DFT results

Task: estimate the PBEsol at r2SCAN's lattice result for Be on Ga's site next to F on N's site in wurtzite GaN (P63mc) (charge +1, Cs symmetry).
Answer: ⟨d(Be–N)⟩ over 3 N neighbors of the defect Be 1.711 Å and ⟨d(F–Ga)⟩ over 3 Ga neighbors of the defect F 2.127 Å